Computed values

formula, symmetry, system, theory, remark, result
(-111)-oriented monoclinic HfO2 with a bare surface, -, "band of the symmetric N-C stretch of CH3 bonded to N (one mode per cell) at the reacting site after the step SiMe3(NMe2) → SiMe3* + NMe2*, 1.3 nm² surface cell", GGA-PBEsol, the product may have lower forms, d_avg of the bonds involved in the stretching mode 1.471 Å
CH3CHCH2 adsorbed on Al/Cu-terminated θ-CuAl2(101), -, -, optB88-vdW//rev-vdW-DF2, the same calculation in rev-vdW-DF2 missed its lab check, E_ad (negative = bound) -0.47 eV; formation energy referenced to gas-phase CH4 and H2 2.33 eV
amorphous In-Ga-Zn oxide (In:Ga:Zn = 2:1:3), -, "O atom (bonded to 2 In and 2 Zn; 3.86 Å from the defect) at interstitial H (charge -1; as a hydroxyl; nearest metals Zn at 2.4 Å, Ga at 2.4 Å, Zn at 2.4 Å, Zn at 2.7 Å and Ga at 3.1 Å)", HSE06 on r2SCAN geometries, "such values missed their lab check; a learned potential made the glass; it may ionize in a larger cell; metals trap two of the electrons, and in HSE06 such forms are almost never as stable as charge +1", oxygen-17 quadrupolar coupling C_Q 2.78 MHz
copper (Cu), No. 225, "cleavage along a (100) plane doped with Ru at Cu sites, Γ_Ru = 3.92 nm⁻² (1 per 4 primitive 2D cells), cell charge q = 0, cleaved between atomic planes spaced by 1.79 Å", r2SCAN+rVV10 on r2SCAN geometries, not checked against measurements, relaxed cleavage energy (sum over both faces) 4.39 J/m^2